Computed values

PBEsol+D3 predicts that Ag2 Br1 I1 in P4/mmm, No. 123 (on the lattice of Na2BrI) has an elastic tensor component C33 of 28.51 GPa, an elastic tensor component C44 of 7.01 GPa, a Poisson's ratio (Hill) of 0.354, a polycrystalline longitudinal sound velocity of 2.229 km s⁻¹, a transverse wave speed cT in a polycrystalline solid of 1.059 km s⁻¹ and a θD from elastic constants of 116.3 K.